HfSnS2 (space group R-3m), (11-20) surface, 13.9 Å film
functional: r2SCAN+SOC
WF: 4.3 eV

LaYGa2Al2 (11-20) surface (space group #164), 6.4 Å film
functional: DFT-PBEsol
WF: 4.0 eV

CrRh8 (space group I4/mmm), (100) surface, 8.0 Å film
functional: DFT-PBEsol
WF: 4.6 eV

HfZrMoZn (1 1 0) surface (space group #99), 9.5 Å film
functional: hybrid DFT (HSE06)
WF: 4.4 eV

Fe2Co3, (0001) film, about 10 Å thick ({111} on the underlying cubic axes), with Mn for the outermost Fe
functional: DFT (r2SCAN)
remark: doubtful
WF: 4.7 eV

RuBiAs (0 1 0) surface (space group #14), 6.4 Å film
functional: SG4
WF: 4.2 eV

SrAuP (1 0 0) surface (space group #119), 8.6 Å film
functional: DFT (r2SCAN)
WF: 3.3 eV

Fe5Co3Pd2 (1 0 1) surface (space group #123), 5.4 Å film
functional: hybrid DFT (HSE06)
WF: 4.2 eV

ScInAl (11-20) surface (space group #187), 13.9 Å film
functional: hybrid DFT (HSE06)
WF: 4.2 eV

NiAu2In (1 0 0) surface (space group #139), 4.0 Å film
functional: DFT (r2SCAN)
WF: 4.5 eV

Cu8Si (1 0 0) surface (space group #139), 7.5 Å film
functional: DFT (r2SCAN)
WF: 4.4 eV

PdAuAl4 (1 0 1) surface (space group #123), 3.4 Å film
functional: DFT-PBEsol
remark: doubtful
WF: 4.2 eV

HfNbTi2C4 (space group Cm), (010) surface, 7.8 Å film
functional: DFT-PBEsol
WF: 3.9 eV

NbRuP (0 1 0) surface (space group #62), 3.7 Å film
functional: hybrid DFT (HSE06)
WF: 4.5 eV

Hf2Zr3C2N3 (0 0 1) surface (space group #139), 11.4 Å film
functional: DFT (r2SCAN)
WF: 2.0 eV

Y2Ge5 (1 0 0) surface (space group #59), 3.9 Å film
functional: DFT-PBEsol
WF: 4.1 eV

Sr3Al2SnGe (1 0 0) surface (space group #44), 8.7 Å film
functional: DFT (r2SCAN)
WF: 3.3 eV

Pd2Au2AgCu2 (0 0 1) surface (space group #12), 5.9 Å film
functional: DFT-PBEsol
WF: 4.8 eV

TiMnAl2 (1 1 0) surface (space group #123), 3.9 Å film
functional: PBEsol+SOC
WF: 4.2 eV

MnNi5 (1 0 0) surface (space group #65), 5.2 Å film
functional: vdW-DF2
WF: 5.1 eV

TiSn2S6, Nb atom occupying a Ti lattice site (Nb_Ti) in a sheet, 1 in 4
functional: DFT (LDA)
WF: 6.4 eV

InBi2Se4 (space group R-3m), sheet, 1 layer
functional: HSE06+D3(BJ)
WF: 4.9 eV

IrPd2Sn4, (10-11) film, about 11 Å thick (on the ordered crystal's own axes), with Pb for the outermost Sn
functional: hybrid DFT (HSE06)
WF: 4.0 eV

Pt2NiCu3 (0 0 1) surface (space group #141), 22.0 Å film
functional: DFT (r2SCAN)
WF: 5.3 eV